Calculated properties

Compound, Space group, Theory, Lowest optical phonon at the zone centre (negative if imaginary) [cm⁻¹]
LuBiAl2O6, "P4/mmm, No. 123", MACE-MPA-0+D3(BJ) (machine-learned potential), -257.3